Formula; System; Theory; Remark; Initial-state ΔBE(O 1s) vs. the O mean in the defect-free film [eV]; Initial-state O 1s core-level binding energy shift relative to the same atom in the defect-free structure [eV]
amorphous InGaZnO4; "O atom (bonded to 2 In and 1 Ga; 3.45 Å from the defect) at an O vacancy holding two H (charge 0; as two H on metals; the missing O was bonded to 2 In and 1 Zn; nearest metals In at 2.0 Å, In at 2.4 Å, Zn at 3.2 Å, Ga at 3.3 Å and Ga at 3.6 Å)"; r2SCAN meta-GGA; "not checked against measurements; a learned potential made the glass; with the core hole its sign may differ"; -0.06; -0.05
amorphous 4:2:3 indium-gallium-zinc oxide; "O atom (bonded to 1 In, 2 Ga and 1 Zn; 2.98 Å from the defect) at an O vacancy holding one H (charge -1; as H on metal; the missing O was bonded to 2 In and 1 Ga; nearest metals Ga at 1.7 Å, In at 2.1 Å, Zn at 2.7 Å, In at 3.4 Å and Zn at 3.5 Å)"; r2SCAN meta-GGA; "not checked against measurements; a learned potential made the glass; it may ionize in a larger cell; metals trap two of the electrons, and in HSE06 such forms are almost never as stable as charge +1; includes a lasting rearrangement of the glass; without the cell's charged background, about 0.2 eV higher per unit of positive charge; with the core hole its sign may differ"; 0.34; 0.02